Formula & Symmetry & Case & Theory & Surface energy γ̄ (mean of top and bottom surfaces) [J m-2] & Mean tensile surface stress τ (in-plane average) [N/m] \\
\hline
CaAuGa(100) slab & Pnma & terminated by half a layer of Ca over Ca and, on the other side, terminated by half a layer of Ca over Ga & r²SCAN & 1.02 & 0.4 \\